When Ti5Cu (No. 123) is calculated with r2SCAN+SOC, the average volume per atom is 16.3 Å3/atom.
We ran PET-MAD-S 1.6 (machine-learned potential) on Ga5SbAs4 (No. 119) and found that its elastic stiffness constant C44 is 49.69 GPa, its ν_VRH is 0.235, its Vickers hardness HV from an empirical formula is 5.806 GPa, its longitudinal sound velocity vl (polycrystalline) is 4.564 km/s, its transverse elastic wave velocity in the polycrystal is 2.685 km/s and its Debye temperature derived from elastic moduli is 307.3 K.